Computed values

Sr2BiTaO6 (space group P4/mmm), at 6 GPa by PBE → unit cell dimension a 4.213 Å, c-axis length 8.422 Å, calculated density 7.345 g/cm³, mean distance to the closest neighbouring atom 2.222 Å, shortest Bi–neighbor distance in the first coordination shell 2.106 Å, maximum distance from Bi to its first-shell neighbors 2.291 Å